* C18H17N3O in P21: r2SCAN+rVV10 electron effective mass me* along the b direction 23 m_0, electron effective mass me* at 5° from a 30 m_0
* C3H14Cl5N in Cc: r2SCAN+rVV10 electron effective mass along an axis tilted 12 degrees from [101] 0.58 m_0, electron effective mass me* along the b direction 0.67 m_0, electron effective mass along an axis tilted 17 degrees from [10−1] 0.70 m_0
* LiBa2CoH6 in P-3m1: r2SCAN meta-GGA me* in the ab plane 3.1 m_0, electron effective mass me* along the c direction 0.43 m_0
* C2 Eu1 K1 O6 in C2/c: r2SCAN meta-GGA electron effective mass me* along the b direction 9.3 m_0, CB effective mass me* at 9° from the a* direction 11 m_0, conduction-band effective mass at 9° from the c axis 40 m_0
* Nd3InS6 (neodymium indium sulfide) in Pnnm: r2SCAN meta-GGA electron effective mass me* along the c direction 0.34 m_0, me* along a 0.60 m_0, electron effective mass me* along the b direction 1.4 m_0
* Ba2LaAg5S6 (barium lanthanum silver sulfide) in C2/m: r2SCAN meta-GGA electron effective mass me* along the b direction 0.45 m_0, electron effective mass me* at 11° from a 0.60 m_0, me* at 11° from the ab-plane normal 3.6 m_0
* Cl3 O8 Rb3 S2 Sn2 in C2/m: r2SCAN meta-GGA electron effective mass me* along the b direction 0.75 m_0, me* (⊥ ab) 1.2 m_0, me* along a 9.8 m_0
* C12H24MnN10O8 in P-1: r2SCAN+rVV10 electron effective mass me* at 18° from a 4.2 m_0, me* at 12° from the ab-plane normal 9.1 m_0, effective mass of electrons (18° from the normal to the a–c plane) 12 m_0
* gamma-LiAlSiO4: r2SCAN meta-GGA electron effective mass me* along the b direction 0.49 m_0, me* at 2° from the ab-plane normal 0.50 m_0, electron effective mass me* at 2° from a 0.52 m_0
* PON in Cc: r2SCAN meta-GGA CB effective mass me* at 15° from the a* direction 0.70 m_0, conduction-band effective mass at 15° from the c axis 1.3 m_0, electron effective mass me* along the b direction 1.7 m_0
* PdRuCl6 (palladium ruthenium chloride) in C2/m: r2SCAN+rVV10 electron effective mass me* along the c direction 2.2 m_0, electron effective mass perpendicular to the bc plane 7.7 m_0, electron effective mass me* along the b direction 43 m_0
* W2MoTe6 in P-6m2: r2SCAN+rVV10 me* in the ab plane 0.56 m_0, electron effective mass me* along the c direction 1.5 m_0
* As2 Ba3 Ca3 P4 in P-62m: r2SCAN+rVV10 me* in the ab plane 6.6 m_0, electron effective mass me* along the c direction 0.10 m_0
* C10H18O4 in P-1: r2SCAN+rVV10 electron effective mass me* at 22° from a 1.4 m_0, effective mass of electrons in the [110] direction 1.9 m_0
* Na2H2P2O7·6H2O in C2/c: r2SCAN+rVV10 CB effective mass me* at 12° from the a* direction 0.54 m_0, electron mass transverse to that direction 0.52 m_0
* Ba3ZnSi2 (barium zinc silicide) in P21/c: r2SCAN meta-GGA CB effective mass me* at 6° from the a* direction 2.2 m_0, electron effective mass me* along the b direction 2.4 m_0, conduction-band effective mass at 6° from the c axis 2.7 m_0
* Cs2Li2HfSe4 (cesium lithium hafnium selenide) in C222: r2SCAN+rVV10 me* along a 0.72 m_0, electron effective mass me* along the c direction 0.92 m_0, electron effective mass me* along the b direction 1.5 m_0
* C24H12B2N4O4 in P-1: r2SCAN+rVV10 electron effective mass along an axis tilted 3 degrees from [1−10] 1.2 m_0, electron effective mass along an axis tilted 15 degrees from [11−1] 6.6 m_0, electron effective mass along an axis tilted 13 degrees from [101] 25 m_0
* RbTlFe2I8 (rubidium thallium iron iodide) in C2/m: r2SCAN+U+rVV10 electron effective mass me* along the b direction 6.0 m_0, conduction-band effective mass at 12° from the c axis 13 m_0, CB effective mass me* at 12° from the a* direction 35 m_0
* SrBeHf2N4 in Cmcm: r2SCAN meta-GGA me* along a 0.20 m_0, electron effective mass me* along the b direction 0.48 m_0, electron effective mass me* along the c direction 0.75 m_0
* SrZn2O3 (strontium zinc oxide) in Immm: r2SCAN meta-GGA electron effective mass me* along the c direction 0.29 m_0, me* along a 0.31 m_0, electron effective mass me* along the b direction 0.34 m_0
* BaAg2HfSe4 (barium silver hafnium selenide) in I222: r2SCAN+rVV10 me* along a 0.58 m_0, electron effective mass me* along the c direction 0.68 m_0, electron effective mass me* along the b direction 0.87 m_0
* alpha-SrCr2O4: r2SCAN+U me* along a 1.4 m_0, electron effective mass me* along the b direction 2.4 m_0, electron effective mass me* along the c direction 3.0 m_0
* RbTlWCl6 (rubidium thallium tungsten chloride) in P-31c: r2SCAN+U+rVV10 me* in the ab plane 3.6 m_0